DFT results

Formula	Space group	Case	Functional	RMS displacement of Rb along one axis at 298 K (r2SCAN) [Å]
rubidium palladium sulfide (Rb₂Pd₃S₄)	Fmmm	element: Rb	r2SCAN, harmonic	0.177